DFT results

- Ca3RuO6 [R-3]: TM highest spin magnetic moment among all atomic sites 1.399 μ_B
- K2TiF5 [Immm], (100) surface, 9.9 Å film: HSE06 highest spin magnetic moment among all atomic sites 0.782 μ_B
- cobalt aluminide (11-20) [P3m1], d_slab = 5.3 Å: r2SCAN highest spin magnetic moment among all atomic sites 1.914 μ_B
- GaAl5P6 [P-4m2], neutral P vacancy (site 2 of 3), 48-atom cell: AM05 highest spin magnetic moment among all atomic sites 0.153 μ_B
- Ba2CuSi2O7 [P-421m]: r²SCAN-L highest spin magnetic moment among all atomic sites 0.653 μ_B
- Nd2CN2O2 [P-3m1]: HSE06 highest spin magnetic moment among all atomic sites 2.824 μ_B
- Mg3GaAlN4 [Cc], neutral Mg vacancy (V_Mg) (site 3 of 3), calculated in a cell of 36 atoms: SCAN+rVV10 highest spin magnetic moment among all atomic sites 0.332 μ_B
- paramontroseite vanadium dioxide [Pnma]: HISS highest spin magnetic moment among all atomic sites 0.867 μ_B
- Li3UO4 (100) [I4/mmm], d_slab = 6.7 Å: HSE06 highest spin magnetic moment among all atomic sites 1.085 μ_B
- NpNi2Si2 [I4/mmm], neutral C in an interstitial position (C_i), calculated in a cell of 40 atoms: LDA (remark: doubtful: the result may have an error that comes from the set-up or the analysis) highest spin magnetic moment among all atomic sites 3.210 μ_B
- Sr4MoAlO8 [Cmmm], neutral O vacancy (V_O) (next to 1 Al), calculated in a cell of 28 atoms: r2SCAN (remark: doubtful: differences from other cells or methods may come from unequal k-meshes, smearings or other settings) highest spin magnetic moment among all atomic sites 1.147 μ_B
- BaH4O2I2 [C2/c], S replacing I (S_I), 1 in every 8 substituted: HSE06 (remark: doubtful: the result may have an error that comes from the set-up or the analysis) highest spin magnetic moment among all atomic sites 0.568 μ_B
- KCrSeTe (11-20) [R3m], d_slab = 5.9 Å: PBEsol highest spin magnetic moment among all atomic sites 3.068 μ_B
- α-tellurium dioxide, Cr replacing Te (Cr_Te), 1 in every 8 substituted: HSE06 (remark: doubtful: two programs disagree under PBEsol) highest spin magnetic moment among all atomic sites 1.598 μ_B
- ordered Cd0.75Zn0.25S0.5Te0.5 [Pmm2], neutral Cd vacancy (V_Cd) (next to 4 Te), calculated in a cell of 32 atoms: LDA highest spin magnetic moment among all atomic sites 0.000 μ_B
- YIr2O6 (11-20) [P-31m], d_slab = 7.8 Å: MS-B86bl (remark: not the ground state; doubtful: the cells may differ in a second way, such as a distortion that only some of them made, so their differences needn't come from the stated change) highest spin magnetic moment among all atomic sites 0.365 μ_B
- U4Si2Ge2O15N [P1]: TASK highest spin magnetic moment among all atomic sites 1.923 μ_B
- NbMoCo4 (10-10) [P-3m1], d_slab = 8.1 Å: r2SCAN (remark: doubtful) highest spin magnetic moment among all atomic sites 1.737 μ_B
- Ba2Zn2O2SeTe [P3m1], I replacing Se (I_Se), 1 in every 4 substituted: HLE16 highest spin magnetic moment among all atomic sites 0.070 μ_B
- FeC6N6H8O2 [C2/m]: LDA+U highest spin magnetic moment among all atomic sites 3.465 μ_B
- K2NiPbN6O12 [Fm-3]: PBEsol highest spin magnetic moment among all atomic sites 1.354 μ_B
- Ba3Fe2O5Br2 [I213]: PBEsol+SOC (remark: not the ground state) highest spin magnetic moment among all atomic sites 3.874 μ_B, maximum magnitude of the site-projected orbital moment 0.016 μ_B
- SrV3O8 (110) [C2/m], d_slab = 9.3 Å: SOGGA highest spin magnetic moment among all atomic sites 0.834 μ_B
- pseudobrookite-type iron dititanate: r2SCAN highest spin magnetic moment among all atomic sites 3.545 μ_B